| crystal | symmetry | case | method | remark | surface energy σ [J/m^2] | observed |
|---|---|---|---|---|---|---|
| UAu₂ | P6/mmm | (101̄0) face, 12.4 Å film | r²SCAN | not the ground state; doubtful: it includes the strain energy of another functional's geometry | 1.31 | - |
| half-Heusler TiNiSb | - | (110) face, 12.5 Å film | HSE | doubtful: it includes the strain energy of another functional's geometry | 1.19 | - |
| Zr₄Co | Ibam | (010) face, 6.3 Å film | N12 | doubtful: it includes the strain energy of another functional's geometry | 1.68 | - |
| Ru5Ni3 | P3m1 | (11-20) surface, 6.6 Å film | r²SCAN | - | 3.06 | - |
| Nb₄BSi | P4/mcc | (101) face, 5.7 Å film | HSE | doubtful: it includes the strain energy of another functional's geometry | 2.90 | - |
| Ga₂STe₂ | Imm2 | (100) face, 12.3 Å film | HSE | - | 0.30 | - |
| KAuSe | Cmcm | (010) surface, 12.2 Å film | r²SCAN | - | 0.24 | - |
| SnGe2Se2Te | Cmc21 | (110) surface, 17.1 Å film | TPSS | doubtful: it includes the strain energy of another functional's geometry | 0.06 | - |
| MnFe₂Co₈Ni | Cmm2 | (010) face, 5.2 Å film | MEAM (force field) | - | 2.16 | - |
| AuCu₄ | I4/m | (110) face, 4.1 Å film | LDA | doubtful: it includes the strain energy of another functional's geometry | 2.32 | Cu0.8Au0.2 (alloy): mean surface energy = 1.16 J/m² (1123 K) |
| Mn₃Au₄ | I4/mmm | (110) face, 4.7 Å film | GAM | not the ground state; doubtful: it includes the strain energy of another functional's geometry | 0.59 | - |
| HfAlC₂ | P4/mmm | (110) face, 9.0 Å film | GGA-PBEsol | - | 1.43 | - |